Computed values

* α-FeSi2 contact on β-Ga2O3 (100): r2SCAN with HSE06 band edges (remark: this method failed its lab check) n-SBH 0.12 eV, p-SBH 4.07 eV
* Ta (110) on top of BeO (11-20): r2SCAN+rVV10 with HSE06 band edges (remark: this method failed a lab check: a barrier's change between two metals on one substrate) n-SBH 4.53 eV, p-SBH 5.06 eV
* Sc3In contact on ZnO (0001): r2SCAN with HSE06 band edges (remark: this method failed its lab check) n-SBH -1.03 eV, p-SBH 3.53 eV
* TiRe (110) on top of MgS (100): r2SCAN+rVV10 with HSE06 band edges (remark: this method failed a lab check: a barrier's change between two metals on one substrate) n-SBH 0.43 eV, p-SBH 3.40 eV
* Pd substituting for Mo at the MoSi2(110)/Si(001) interface, 1.12×10¹⁴/cm²: HSE06 (remark: another sort of site lies lower; a nearly equal site gives another shift; an idealized interface; the same calculation in r2SCAN failed its lab check) n-type Schottky barrier height 0.87 eV, valence-band Schottky barrier 0.28 eV
* TaNi3 contact on SiGe (100): r2SCAN with HSE06 band edges (remark: this method failed its lab check) n-SBH 0.67 eV, p-SBH 0.36 eV
* Ti2Ga3 contact on Ge (111): r2SCAN with HSE06 band edges (remark: this method failed its lab check) n-SBH 0.62 eV, p-SBH 0.03 eV
* C2/c Cu6Sn5(001) on Ibam SiS2(110): r2SCAN+rVV10 with HSE06 band edges (remark: this method failed a lab check: a barrier's change between two metals on one substrate) n-SBH 0.85 eV, p-SBH 3.03 eV